{"compound": "InGa2As2Sb", "space_group": "Imm2", "system": "(100) facet, 6.3 Å thin film", "method": "PET-MAD-S 1.6 (machine-learned potential)", "surface energy γ [J/m^2]": 0.58}
{"compound": "InB5P3As3", "space_group": "Cm", "method": "DFT-HSE06", "near-Fermi-level density of states (DOS, window half-width ≈ 0.4 eV) [states/eV per atom]": 0.092}